Crystal  Space group  Method  Hill shear modulus [GPa]  E_Hill [GPa]  Highest Gamma-point phonon wavenumber of the calculated cell [cm^-1]  Alloy formation enthalpy from the Pm parent compounds Ga3SiCN3 and Ga3SiCP3 [meV/atom]  VRH Poisson's ratio  H_V (empirical estimate) [GPa]
Ga3SiCP2N  Pm, No. 6  PET-OMat-S (machine-learned potential)  70.87  176.1  609.9  80.65  0.242  10.70